First-principles data

r²SCAN gives an O monovacancy with additional H and F near the interface of amorphous InGaZnO₄ capped with amorphous SiO₂ (model 2) (distance from interface 1 into the amorphous InGaZnO₄: 0.5 Å) (remark: one site in one model; includes a wider rearrangement of the stack; a lower structure may be missing; not checked against measurements) a ΔE of passivation exchanging atoms with molecular H₂ and F₂ (negative means exothermic), E_F = midgap of amorphous InGaZnO₄ of -5.68 eV and a passivation reaction energy (negative if exothermic) from HF (Fermi level at mid-gap of amorphous InGaZnO4) of -2.87 eV.
HISS gives an O vacancy with added H and F near the interface of amorphous Al₂O₃ on amorphous InGaZnO₄ (distance from interface 1 into the amorphous Al₂O₃: 1.2 Å) (remark: one site in one model; includes a wider rearrangement of the stack; a lower structure may be missing; not checked against measurements) a ΔE of passivation exchanging atoms with molecular H₂ and F₂ (negative means exothermic), E_F = midgap of amorphous InGaZnO₄ of -4.22 eV and a passivation reaction energy (negative if exothermic) from HF (Fermi level at mid-gap of amorphous InGaZnO4) of -1.17 eV.